Simulation summary

We ran HSE on GaAlAs2 (P-3m1) and found that its density of states within about 0.2 eV of the Fermi level is 0.273 states/eV per atom and its mean Fermi velocity is 7.459 10⁵ m/s.
When selenium-site boron (site 2 of 2) in epsilon-InSe (P-6m2) (1 in every 16 substituted) is calculated with r2SCAN+rVV10, the substitution energy is 4.8 eV.
We ran GGA-PBEsol on the intermetallic Pt3PdNi4(110) surface (P4mm) (d_slab = 5.7 Å) and found that its work function is 5.4 eV.
When the (110) facet of sodium lithium tungsten oxide Na3LiWO5 (P-1) (d_slab = 8.7 Å) is calculated with WC (remark: doubtful: it includes the strain energy of another functional's geometry), the surface energy is 0.4 J/m2.